{"formula": "NiAs-type AlP", "case": "neutral P on the Al site, 72 atoms per supercell", "xc": "WC", "DOS within ~0.4 eV of EF [states/eV per atom]": 0.193}
{"formula": "Pd7SnP2Te2", "sg": "I4/mmm", "case": "Cl substituting for Te, 1 in 4", "xc": "mBEEF", "remark": "doubtful: the average over energy may be far from the value at the Fermi level itself, and can even change the other way", "DOS within ~0.4 eV of EF [states/eV per atom]": 0.379}
{"formula": "tetragonal YAuGa₆", "sg": "#123", "xc": "SOGGA11", "DOS within ~0.4 eV of EF [states/eV per atom]": 0.268}
{"formula": "orthorhombic Zn₃V₂O₈", "sg": "#64", "case": "Co-for-Zn substitution (site 1 of 2), 1-in-6 replacement", "xc": "DFT (LDA)", "remark": "doubtful: it includes the strain energy of another functional's geometry", "substitution energy [eV]": 2.03}
{"formula": "PdAl3", "sg": "Pnma", "case": "neutral Al vacancy (site 2 of 2), 32-atom cell, Pd-rich", "xc": "r2SCAN+SOC", "remark": "doubtful: it includes the strain energy of another functional's geometry", "defect formation enthalpy ΔHf [eV]": 0.72}
{"formula": "monoclinic In₂Al₅P₂As₅", "sg": "#8", "case": "Hg-for-In substitution (next to 4 As), 1-in-6 replacement", "xc": "DFT-PBEsol", "remark": "doubtful", "substitution energy [eV]": 1.07}
{"formula": "orthorhombic Ca₂Pd₂Cu(100) slab", "sg": "#43", "case": "t_film = 9.6 Å", "xc": "DFT-r2SCAN", "surface energy γ [J m-2]": 1.10}
{"formula": "SiSe", "sg": "Cmc21", "case": "sheet, 1 layer", "xc": "PET-OMAD-S+D3(BJ) (machine-learned potential)", "remark": "doubtful", "energy of cleavage [J m-2]": 0.53}
{"formula": "orthorhombic Ag₂TiTe₃", "sg": "#36", "xc": "DFT-HSE06", "computed Eg [eV]": 0.90}
{"formula": "tetragonal Sr₂Cu₃Se₂O₂", "sg": "#139", "xc": "DFT-r2SCAN", "remark": "doubtful: a missing or small moment may come from starting with too little spin, or none", "DOS within ~0.4 eV of EF [states/eV per atom]": 0.271}
{"formula": "rhombohedral VCl₃", "sg": "#148", "experimental value": "a = 6.01, c = 17.34 Å (single crystal), density = 2.82 g/cm³ (293 K, pyknometry)", "xc": "rev-vdW-DF2", "a-axis lattice constant [angstrom]": 5.935, "c [angstrom]": 17.18, "mass per unit volume [g/cm3]": 2.990, "mean NN distance [angstrom]": 2.368, "avg. interlayer spacing [angstrom]": 5.727}
{"formula": "cubic TiAuCuIn", "sg": "#216", "xc": "MACE-MPA-0 (machine-learned potential)", "remark": "without LO-TO splitting", "highest-frequency Γ mode without LO–TO splitting [cm⁻¹]": 155}
{"formula": "rhombohedral Sc₃IrO₆", "sg": "#148", "case": "Y-for-Sc substitution, 1-in-12 replacement", "xc": "DD-r2SCANH", "computed width of the largest electronic gap close to EF [eV]": 4.412, "computed E_gap (HOMO-LUMO) [eV]": 4.412}
{"formula": "trigonal In₅GaAs₃Sb₃", "sg": "#156", "xc": "r2SCANh", "remark": "doubtful: the k-points may have missed a band edge, or a crossing of bands", "computed width of the largest electronic gap close to EF [eV]": 0.240, "computed E_gap (HOMO-LUMO) [eV]": 0.240}
{"formula": "rhombohedral Bi₂AsS(112̄0) slab", "sg": "#166", "case": "t_film = 8.0 Å", "xc": "HSE12s+SOC", "computed Eg [eV]": 0.00}
{"formula": "hexagonal LaIr₃Pt₂", "sg": "#191", "xc": "r2SCAN+rVV10+SOC", "DOS within ~0.4 eV of EF [states/eV per atom]": 0.805}
{"formula": "tetragonal PbTe₃(100) slab", "sg": "#129", "case": "t_film = 13.4 Å", "xc": "HSE12", "computed Eg [eV]": 0.00}
{"formula": "NiAs-type MgSe", "experimental value": "MgSe (phase not stated): formation enthalpy = -272.9 kJ/mol", "xc": "optB88-vdW", "formation enthalpy [eV per atom]": -1.25}
{"formula": "tetragonal TiNbNi₂Si₄", "sg": "#99", "xc": "DFT-PBEsol", "volume per atom [Å^3/atom]": 13.3}
{"formula": "rhombohedral Ba₈Pd₃P", "sg": "#166", "case": "Se-for-P substitution, 1-in-4 replacement", "xc": "BEEF-vdW", "DOS within ~0.4 eV of EF [states/eV per atom]": 0.807}
{"formula": "rhombohedral KZn₄P₃", "sg": "#166", "xc": "DFT-HSE06", "computed width of the largest electronic gap close to EF [eV]": 1.212, "computed E_gap (HOMO-LUMO) [eV]": 1.212}
{"formula": "cubic Ge₄Te₃Se", "sg": "#221", "xc": "r2SCAN+rVV10", "mass per unit volume [g/cm3]": 6.198, "mean NN distance [angstrom]": 2.932, "a-axis lattice constant [angstrom]": 5.863, "avg. distance from Te to its 6 NNs [angstrom]": 2.932, "avg. distance from Se to its 6 NNs [angstrom]": 2.932}
{"formula": "orthorhombic Ta₂Rh₂GaAl", "sg": "#38", "xc": "HISS", "computed Eg [eV]": 0.00}
{"formula": "orthorhombic GaAl₂As₂Sb", "sg": "#44", "case": "neutral vacant Al site, 30-atom cell, chemical potentials of the pure elements", "xc": "optB88-vdW", "remark": "doubtful: it includes the strain energy of another functional's geometry", "defect formation enthalpy ΔHf [eV]": 3.19}
{"formula": "orthorhombic CsK₂Cl₃(010) slab", "sg": "#71", "case": "t_film = 9.8 Å", "xc": "optPBE-vdW", "CBM depth below vacuum [eV]": 1.75}
{"formula": "orthorhombic YGe₃(100) slab", "sg": "#63", "case": "t_film = 8.0 Å", "xc": "DFT-r2SCAN", "computed Eg [eV]": 0.00}
{"formula": "Mg2LaPt2", "sg": "P2/m", "case": "Sn substituting for Mg, 1 in 12", "xc": "DFT-r2SCAN", "substitution energy [eV]": -0.05}
{"formula": "InGaCl₆", "case": "nanosheet", "xc": "DFT-HSE06", "ionization potential (IP) [eV]": 9.02}
{"formula": "tetragonal InGa₂As₂Sb(100) slab", "sg": "#119", "case": "t_film = 4.2 Å", "xc": "HSE12", "remark": "doubtful: it includes the strain energy of another functional's geometry", "surface energy γ [J m-2]": 0.46}
{"formula": "tetragonal Ti₂W", "sg": "#139", "case": "neutral vacant W site, 27 atoms per supercell", "xc": "DFT-HSE06", "DOS within ~0.4 eV of EF [states/eV per atom]": 1.131}
{"formula": "tetragonal Ca₂Mg₃Y", "sg": "#123", "case": "In-for-Mg substitution (14-fold site), 1-in-12 replacement", "xc": "DFT-r2SCAN", "substitution energy [eV]": -1.23}
{"formula": "tetragonal Na₂H₄AlO₄Cl", "sg": "#129", "case": "neutral vacant Al site, 48-atom cell, chemical potentials of the pure elements", "xc": "DFT-HSE06", "remark": "doubtful: it includes the strain energy of another functional's geometry", "defect formation enthalpy ΔHf [eV]": 9.00}